Computed values

CsInSe (space group C2/m) / HSE06 / calculated band gap Eg: 1.5 eV
MgScNO (space group P4/mmm), at 12 GPa / TM / average volume per atom: 10 Å³/atom